Compound & Symmetry & System & Method & Remark & Result \\
\hline
CoWP$_{2}$ & P6$_{3}$/mmc, #194 & - & DFT-PBEsol & - & DOS near E$_{F}$ (about ±0.2 eV) 0.471 states/eV per atom \\
Cs$_{2}$Ca$_{2}$H$_{2}$Cl$_{3}$F & Cmcm, #63 & - & DFT-r2SCAN & - & volume per atom 25.6 Å3/atom \\
Au2In2S3Te & C2 & - & M06 & - & calculated E$_{g}$ (direct) 2.173 eV \\
SrCu$_{4}$P$_{3}$ & P4/mmm, #123 & - & BLYP & - & DOS near E$_{F}$ (about ±0.2 eV) 0.315 states/eV per atom \\
In$_{2}$Se$_{3}$S$_{2}$ & Cm, #8 & - & DFT-PBEsol & - & θ$_{D}$ from elastic constants 205.1 K \\
Be$_{2}$Zn$_{3}$S$_{3}$Te$_{2}$ & R3m, #160 & [0001], [1$\bar{1}$00] shear strain component = +3.6% & DD-r2SCANH & - & calculated E$_{g}$ (direct) 1.937 eV \\
Cs$_{2}$Rb$_{2}$AgAuP$_{2}$ & C2, #5 & [010], [100] shear strain component = +1.2% & DFT-HSE06 & - & electron band mass 0.46 m₀ \\
In4NPBi2 & P3m1 & - & PET-MAD-S 1.6 (machine-learned potential) & - & C$_{11}$ 37.06 GPa; C$_{12}$ 27.15 GPa; C$_{13}$ 15.08 GPa; C$_{33}$ 54.80 GPa; C$_{44}$ -3.83 GPa \\
W$_{2}$CoNiAl$_{4}$ & P4mm, #99 & - & DFT-PBEsol & - & volume per atom 13.3 Å3/atom \\
BaRhIrSn$_{2}$ & P4/nmm, #129 & - & DFT-r2SCAN & - & volume per atom 23.4 Å3/atom \\
Hg$_{2}$Be$_{2}$SeTe$_{3}$ & P3m1, #156 & - & DFT-HSE06 & - & calculated energy gap 0.47 eV \\
Pb$_{3}$SnMgTe$_{5}$ & R3m, #160 & uniaxially strained by -3% along [11$\bar{2}$0] & DFT (LDA) & - & harmonic mean of the directional hole effective masses 0.259 m₀ \\
Cr7Pb & I4/mmm & - & DFT-r2SCAN & doubtful: it relaxed to a cell whose proportions differ from the given one's by over 8% & heat of formation 0.34 eV per atom \\
CH$_{7}$F$_{5}$N$_{6}$O$_{2}$S & P$\bar{1}$, #2 & pressurized to 1 GPa & r2SCAN+D3(BJ) & without LO-TO splitting & highest-frequency Γ mode without LO–TO splitting 3687 1/cm \\
In$_{5}$Ga$_{2}$As$_{7}$ & R3m, #160 & - & DFT-HSE06 & - & calculated energy gap 0.37 eV \\
Pd$_{3}$In$_{2}$Sn$_{3}$ & R$\bar{3}$m, #166 & - & DFT-r2SCAN & - & DOS near E$_{F}$ (about ±0.2 eV) 0.342 states/eV per atom \\
Cu2TeSe6 & P-31m & - & TM & doubtful & DOS near E$_{F}$ (about ±0.2 eV) 0.585 states/eV per atom \\
LaIn$_{2}$BiSe$_{4}$ & P2/m, #10 & +1.2% biaxial strain parallel to (010) & DFT-r2SCAN & - & optical transition energy (median) 3.070 eV; E$_{strain}$ 1.792 meV/atom; mean in-plane stress σ$_{∥}$ (positive = tensile) 0.804 GPa \\
A15 V$_{3}$Ge & - & uniaxially strained by +0.5% along [110] & DFT-HSE06 & doubtful: the cells may differ in a second way, such as a distortion that only some of them made, so their differences needn't come from the stated change & DOS near E$_{F}$ (about ±0.2 eV) 0.813 states/eV per atom; E$_{strain}$ -1.364 meV/atom; uniaxial stress (tension positive) 0.362 GPa \\
BrI & Cmcm & -3% biaxial strain in the (001) plane & DFT (LDA) & - & electron band mass 0.93 m₀ \\
CdGaSbSe & R3m, #160 & - & evGW@r2SCAN & - & calculated E$_{g}$ (direct) 1.128 eV \\
CoAg & R$\bar{3}$m, #166 & pressurized to 8 GPa & DFT-r2SCAN & - & volume per atom 13.7 Å3/atom \\
chlorine & I$\bar{4}$3m, #217 & - & mBEEF & - & electron band mass 1.23 m₀ \\
TiMoCu$_{4}$Ag$_{2}$ & P$\bar{4}$m2, #115 & - & DFT-HSE06 & - & calculated energy gap 0.00 eV \\
Ta$_{3}$Co$_{2}$Mo$_{4}$ & P$\bar{3}$m1, #164 & at the lattice parameters of Ta$_{3}$W$_{2}$Mo$_{4}$ & DFT-r2SCAN & - & DOS near E$_{F}$ (about ±0.2 eV) 0.820 states/eV per atom; spin polarisation in the vicinity of the Fermi level 29.79 %; highest spin magnetic moment among all atomic sites 1.916 μ_B \\
NbAg$_{3}$ & Fm$\bar{3}$m, #225 & - & DFT-r2SCAN & - & crystallographic density D$_{x}$ 10.01 g/cm3; nearest-neighbor distance averaged over all atoms 2.821 Å; length of lattice vector a 6.515 Å; mean bond length between the Ag site and its 8 nearest neighbours 2.821 Å \\
Mo$_{7}$Al & Fm$\bar{3}$m, #225 & - & DFT-r2SCAN & - & volume per atom 15.7 Å3/atom \\
Ti$_{2}$ZrSnS$_{8}$ & P2/m, #10 & - & r2SCAN+rVV10 & - & volume per atom 21.3 Å3/atom \\
B20 cobalt monosilicide & - & (110) in-plane biaxial strain of +3%, no out-of-plane cell relaxation & N12 & - & E$_{strain}$ 28.99 meV/atom; mean in-plane stress σ$_{∥}$ (positive = tensile) 13.71 GPa \\
CaTl$_{2}$I$_{4}$ & C2/m, #12 & - & EV93 & - & harmonic mean of the directional hole effective masses 1.833 m₀ \\
BeAg2F4 & I-42m & - & DFT-HSE06 & - & calculated energy gap 3.33 eV \\
vanadium diselenide & P4$_{2}$/mnm, #136 & - & DFT-r2SCAN & doubtful: it relaxed to a cell whose proportions differ from the given one's by over 8% & C$_{44}$ 34.27 GPa; highest spin magnetic moment among all atomic sites 1.741 μ_B \\